First-principles data

ordered LaSn0.5Ge0.5 in Pm
functional: BEEF-vdW
remark: doubtful: it includes the strain energy of another functional's geometry
energy of mixing from LaSn and LaGe in the Cmcm structure: 20.28 meV/atom